Simulation summary

With r2SCAN+U, we obtain for Mn₂F₅ [P1̄] a bulk modulus K of 68 GPa.

With r²SCAN, we obtain for CuTaO3 [R-3c] a bulk modulus K of 236 GPa.

With r²SCAN, we obtain for HoAgSiO₄ [Pnma] a bulk modulus K of 133 GPa.

With r²SCAN, we obtain for ThB₄ (thorium tetraboride) [P4/mbm] a bulk modulus K of 204 GPa.

With r²SCAN, we obtain for GdMn₂B₆ [Immm] a bulk modulus K of 203 GPa.

Calculations on Na4Al3BS8 [C2] with r2SCAN+rVV10 yield a bulk modulus K of 47 GPa.

With r²SCAN, we obtain for alpha-quartz silicon dioxide [P3₂21] a bulk modulus K of 38 GPa. Experimentally, it has a bulk modulus of 36.5 GPa (quartz).

Calculations on Bi2ThO4Te [P4/mmm] with r²SCAN yield a bulk modulus K of 100 GPa.